First-principles data

## dried a-SiO2 with strained, exposed Si atoms and 1.4 free OH groups per nm², Cl atom (bonded to Hf, and to Si of the surface; Cl-Hf 2.65 Å, Cl-surface Si 2.21 Å) of intact adsorbed HfCp2Cl2, coverage 0.69 per nm²
r²SCAN+rVV10 results
remark: one small patch, and a learned potential made the glass; the surface is metastable, as it has a lower form
height h above the top non-H atom of the adsorbate-free slab: 0.6 Å